## InGaZnO4 in P2/m, W on In's site next to a vacancy of In, Ga and Zn ordered in rows, charge -1, spin 1/2, on the In site with 6 O at a mean 2.19 Å and the In site with 6 O at a mean 2.19 Å, about C1 symmetry, nucleus: W with 6 O at 1.81 to 2.16 Å, part of the defect and with the most spin
DD-PBE0 on HSE06 geometries results
remark: transition-metal guests' couplings missed their lab check; sensitive to the k-mesh; the orbital term is left out, and may be large; the isotropic part lacks core polarization
axial hyperfine parameter b for ¹⁸³W (with A∥ = a + 2b): -34.9 MHz